ScPb2TaO6 in Pmm2, -3% axial strain along [100] at fixed cross-section by mBJ => electron effective mass 0.38 electron masses
GeSe, sheet by revTPSS (remark: doubtful) => electron effective mass 0.12 electron masses
paraelectric LiNbO3 by SCAN (remark: doubtful) => electron effective mass 0.63 electron masses
h-BN, +2% (0001) biaxial strain by GLLB-SC => electron effective mass 0.67 electron masses
ordered MgPb2S2.5Se0.5 in P3m1 by PBE => electron effective mass 0.55 electron masses
Ba4PdO6 in R-3c by LAK (remark: doubtful) => electron effective mass 2.50 electron masses
HfPtSi in F-43m by PBE => electron effective mass 1.03 electron masses
NaCl-type NaBr, pressurized to 1.5 GPa by rSCAN => electron effective mass 0.31 electron masses
YNbO4 in P-4m2 by PBEsol (remark: doubtful) => electron effective mass 0.60 electron masses
PtPdSe2S2, 2D slab, ε_biax = +0.8% in plane by PBE => electron effective mass 0.71 electron masses
ordered In0.75Ga0.25Te0.5Se0.5 in P3m1 by r²SCAN+rVV10 => electron effective mass 0.12 electron masses
Be4I5Br3 in P1, -0.5% biaxial strain in the (001) plane by PBE+D3(BJ) => electron effective mass 0.91 electron masses
B6P5N in Cm, [100]–[010] shear strain: +1.5% by r2SCAN (remark: doubtful) => electron effective mass 0.39 electron masses
vacancy-ordered double perovskite Cs2SnCl6 in Fm-3m, +2.4% uniaxial strain along [001], other dimensions held by r²SCAN+D3(BJ) => electron effective mass 0.59 electron masses
stishovite (SiO2) by PBEsol => electron effective mass 0.43 electron masses; vs experiment: SiO2 (amorphous): electron mass = 0.5 m_e (film, tunnelling effective mass, thermally grown thin oxide, Fowler-Nordheim tunnelling)
CsO in Immm by GLLB-SC => electron effective mass 0.75 electron masses
Li2VNbO6 in P4/m by PBEsol (remark: doubtful) => electron effective mass 0.47 electron masses
ordered PbHgS1.5Se0.5 in P3m1, pressurized to 1.5 GPa by PBEsol (remark: doubtful: the gap is so narrow that the bands may be inverted) => electron effective mass 0.12 electron masses
TiSiO4 in C2, +2% (010) biaxial strain by WC (remark: doubtful) => electron effective mass 1.98 electron masses
NaBrF in I4/mmm, pressurized to 4.5 GPa by LDA => electron effective mass 0.57 electron masses
ZrSnGeSi3N8 in R3m, +2.4% axial strain along [0001] at fixed cross-section by r2SCAN => electron effective mass 0.18 electron masses
ordered Ge1.5Si1.5N4 in P3, +1% (11-20) biaxial strain by PBEsol => electron effective mass 0.38 electron masses
demicheleite-(Br) (BiSBr) by r²SCAN+D3(BJ) => electron effective mass 0.43 electron masses
ordered Hf2TiSi0.5Ge0.5O8 in P-4m2 by PBEsol => electron effective mass 1.73 electron masses
ordered ScIn0.5Ga0.5O3 in R3, -0.75% (0001) biaxial strain by PBEsol => electron effective mass 0.47 electron masses
CsSb2Se4 in P-1, +1% (001) biaxial strain by PBEsol (remark: doubtful) => electron effective mass 0.57 electron masses
CdPbTe2 in R3m by RPBE => electron effective mass 0.45 electron masses
Be3MgS2Te2 in R3m by r2SCAN => electron effective mass 0.41 electron masses
sphalerite ZnSe by WC => electron effective mass 0.09 electron masses; vs experiment: electron mass = 0.14 m_e (zincblende)
cubic perovskite AgTaO3 by AM05 => electron effective mass 0.34 electron masses
ordered Hf0.5Zr0.5O2 in Cmmm, +0.5% (001) biaxial strain by GLLB-SC (remark: doubtful) => electron effective mass 1.01 electron masses
PbZrO2Se in P4/mmm, pressurized to 15 GPa by r2SCAN (remark: doubtful: the cell may not be fully relaxed) => electron effective mass 0.13 electron masses